Computed values

Within r²SCAN, La4Cu2Au5 (P2/m) is found to have an absorptive part of the interband relative permittivity at 0.5 eV of 88, an absorptive part of the interband relative permittivity at 0.75 eV of 50, an absorptive part of the interband relative permittivity at 1 eV of 37, an absorptive part of the interband relative permittivity at 1.25 eV of 27, an absorptive part of the interband relative permittivity at 1.5 eV of 17 and an absorptive part of the interband relative permittivity at 2 eV of 11.
Sn2BiSb2 (R-3m, rhombohedral) was studied in r2SCAN+rVV10, where its absorptive part of the interband relative permittivity at 3 eV equals 3.0 and its absorptive part of the interband relative permittivity at 5 eV equals 1.6.
Within r²SCAN, SrScAu2Ga2 (P-3m1, trigonal) is found to have an absorptive part of the interband relative permittivity at 0.5 eV of 23, an absorptive part of the interband relative permittivity at 0.75 eV of 12, an absorptive part of the interband relative permittivity at 1 eV of 14, an absorptive part of the interband relative permittivity at 1.25 eV of 10, an absorptive part of the interband relative permittivity at 1.5 eV of 12 and an absorptive part of the interband relative permittivity at 2 eV of 18.
SrMgIn (Pnma, orthorhombic) was studied in r²SCAN, where its absorptive part of the interband relative permittivity at 3 eV equals 10 and its absorptive part of the interband relative permittivity at 5 eV equals 3.3.